DFT results

Co2Ni5Pt2 (space group C2/m) / DFT-r2SCAN / net spin moment: 0.95 Bohr magnetons per atom
barium tungsten oxide (Ba$_{3}$W$_{2}$O$_{9}$) (space group R$\bar{3}$c) / DFT-r2SCAN / second-order elastic constant C$_{11}$: 158 GPa / second-order elastic constant C$_{12}$: 64.6 GPa / second-order elastic constant C$_{13}$: 33.1 GPa / second-order elastic constant C$_{33}$: 127 GPa / second-order elastic constant C$_{44}$: 9.1 GPa / second-order elastic constant C$_{14}$: -2.9 GPa
ErMn12 (space group I-4m2) / DFT-r2SCAN / CIELAB lightness L*: 74 / CIELAB a*: 2 / CIE 1976 b* coordinate: 0.00 / C*$_{ab}$: 2
In$_{4}$Ti$_{8}$BN$_{3}$ (space group P$\bar{3}$m1) / DFT-r2SCAN / titanium 3d occupation number per atom: 2.7 / Ti 3d-band center vs. E$_{F}$ (occupied states): -2.27 eV / indium 5s occupation number per atom: 1.2 / In 5s-band center vs. E$_{F}$ (occupied states): -5.74 eV / indium 5p occupation number per atom: 2.3 / In 5p-band center vs. E$_{F}$ (occupied states): -3.07 eV
C$_{7}$H$_{12}$Cl$_{3}$NO$_{4}$ (space group P$\bar{1}$) / r2SCAN + SOC / valence-band spin-splitting energy: 0.00 meV / linear spin-splitting coefficient for holes: 0.00 eV Å / spin-splitting energy ΔE (CB): 0.00 meV / conduction-band spin-splitting coefficient α: 0.00 eV Å
thallium yttrium uranium sulfide (Tl$_{2}$YUS$_{4}$) (space group P2/m) / r2SCAN+rVV10 / shortest Y–S bond length: 2.76 Å / shortest U–S bond length: 2.80 Å / shortest Tl–S bond length: 3.21 Å
K$_{3}$SbCl$_{7}$ (space group Cm) / r2SCAN+rVV10 / E$_{hull}$: 82 meV atom⁻¹ / atomization energy per atom: 3.00 eV atom⁻¹ / D$_{calc}$: 2.46 g/cc / energy of formation including the spin-orbit interaction: -1.657 eV atom⁻¹
SrCa$_{2}$Cu$_{2}$ intermetallic (space group Cmc2$_{1}$) / r2SCAN+rVV10 / electric field gradient (EFG) V$_{zz}$ at strontium nuclei: -3.21 ×10²¹ V/m² / asymmetry parameter of the electric field gradient at Sr: 0.62 / magnitude of the Sr quadrupole coupling constant: 23.7 MHz / position of the highest-frequency peak in the strontium NQR spectrum: 3.82 MHz
CaY$_{2}$Rh$_{3}$ intermetallic (space group P4/mmm) / DFT-r2SCAN / G: 37.7 GPa / E-modulus: 100 GPa / Poisson's ratio (μ): 0.33 / D$_{calc}$: 7.32 g/cc / bulk modulus B: 96.0 GPa / elastic anisotropy index Aᵁ: 0.01
calcium titanium oxide (Ca$_{3}$Ti$_{2}$O$_{7}$) (space group I4/mmm) / r2SCAN shifted to the HSE06 gap / direct optical absorption onset E$_{onset}$ at 1 μm⁻¹: 4.34 eV / calculated excess of the optical onset over the energy gap: 0.94 eV / direct optical absorption onset E$_{onset}$ at 10 μm⁻¹: 4.56 eV / direct optical absorption coefficient α at λ = 589 nm: 0.00 per μm / ideal solar cell efficiency for a 0.5 μm thick absorber with direct absorption only: 0.0 %
BaMg$_{2}$Tl$_{2}$ intermetallic (space group I4/mmm) / DFT-r2SCAN / barium 5p occupation number per atom: 6.0 / Ba 5p-band center vs. E$_{F}$ (occupied states): -13.95 eV / thallium 6s occupation number per atom: 1.6 / Tl 6s-band center vs. E$_{F}$ (occupied states): -6.70 eV / thallium 6p occupation number per atom: 3.2 / Tl 6p-band center vs. E$_{F}$ (occupied states): -1.50 eV
sodium bismuth indium sulfide (Na$_{4}$Bi$_{3}$InS$_{8}$) (space group R$\bar{3}$m) / DFT-r2SCAN / E$_{hull}$: 12 meV atom⁻¹ / atomization energy per atom: 3.25 eV atom⁻¹ / D$_{calc}$: 4.87 g/cc / energy of formation including the spin-orbit interaction: -0.854 eV atom⁻¹
MgHf$_{4}$Zr$_{5}$ intermetallic (space group P4/mmm) / DFT-r2SCAN / interband part of Im ε(ω) at a photon energy of 0.5 eV: 77 / interband part of Im ε(ω) at a photon energy of 0.75 eV: 43 / interband part of Im ε(ω) at a photon energy of 1 eV: 37 / interband part of Im ε(ω) at a photon energy of 1.25 eV: 31 / interband part of Im ε(ω) at a photon energy of 1.5 eV: 27 / interband part of Im ε(ω) at a photon energy of 2 eV: 19
C$_{6}$H$_{7}$NO$_{3}$ (space group P2$_{1}$/m) / r2SCAN+rVV10 / ratio of bulk modulus to shear modulus: 2.09 / longitudinal sound velocity: 4.04 km s⁻¹ / transverse elastic wave velocity v$_{t}$: 2.18 km s⁻¹ / average elastic wave velocity v$_{m}$: 2.44 km s⁻¹ / θ$_{D}$: 350 K / minimum lattice thermal conductivity: 1.1 W/(m·K)
Ba$_{2}$PuO$_{10}$As$_{2}$ (space group C2/m) / DFT-r2SCAN / ΔE$_{f}$: -2.41 eV atom⁻¹
AuSrBaGeSi$_{2}$ (space group Fmmm) / DFT-r2SCAN / spectral reflectance R(λ) at 450 nm: 41 % / spectral reflectance R(λ) at 550 nm: 44 % / spectral reflectance R(λ) at 633 nm: 42 % / spectral reflectance R(λ) at 650 nm: 41 %
YAu$_{2}$ZnGa$_{2}$ intermetallic (space group P$\bar{3}$m1) / DFT-r2SCAN / interband part of Im ε(ω) at a photon energy of 3 eV: 15 / interband part of Im ε(ω) at a photon energy of 5 eV: 6.7
Mg2MnF6 (space group P-31m) / r2SCAN+U / electron band mass: 0.56 m_e
Zr3Fe8Sn (space group R3m) / DFT-r2SCAN / second-order elastic constant C$_{11}$: 261 GPa / second-order elastic constant C$_{12}$: 95.1 GPa / second-order elastic constant C$_{13}$: 83.0 GPa / second-order elastic constant C$_{33}$: 263 GPa / second-order elastic constant C$_{44}$: 72.0 GPa / second-order elastic constant C$_{14}$: -13.0 GPa
barium copper silicide (BaCu$_{3}$Si$_{2}$) (space group C2/m) / DFT-r2SCAN / energy width ΔE of the hyperbolic window: 0.00 eV / average interband ε₂ between 800 and 2500 nm: 27
YNi2Sn2 (space group C2/m) / DFT-r2SCAN / interband part of Im ε(ω) at a photon energy of 3 eV: 13 / interband part of Im ε(ω) at a photon energy of 5 eV: 9.7
tantalum nickel arsenide (Ta$_{2}$NiAs) (space group Amm2) / DFT-r2SCAN / CIELAB lightness L*: 77 / CIELAB a*: -1 / CIE 1976 b* coordinate: 4 / C*$_{ab}$: 4
rubidium cadmium thorium selenide (Rb$_{2}$CdThSe$_{4}$) (space group P2/m) / DFT-HSE06 / calculated direct band gap: 2.58 eV / calculated fundamental gap including spin–orbit effects: 2.33 eV / calculated smallest direct gap including spin–orbit coupling (SOC): 2.57 eV
titanium cobalt germanide (Ti$_{4}$Co$_{4}$Ge$_{7}$) (space group I4/mmm) / DFT-r2SCAN / shortest Co–Ge bond length: 2.36 Å / shortest Ge–Ge distance: 2.48 Å / shortest Ti–Ge bond length: 2.58 Å